DFT results

compound & symmetry & observed & method & result \\
\hline
monoclinic BaBeSi$_2$O$_6$ & P2$_1$ & - & HSE06 & calculated smallest direct gap 7.08 eV \\
orthorhombic Tl$_2$BaCu$_2$Se$_5$ & P222$_1$ & - & HSEsol & calculated smallest direct gap 0.44 eV; crystal density 6.89 g/cm^3; formation energy with respect to competing phases 35 meV atom⁻¹ \\
triclinic Cs$_3$Zn$_4$Sb$_5$O$_{18}$ & P$\bar{1}$ & - & r2SCAN+rVV10 & calculated smallest direct gap 2.38 eV \\
rhombohedral AlF$_3$ & - & band gap 11.0 eV (approximate value) & HSE06 & calculated smallest direct gap 10.52 eV \\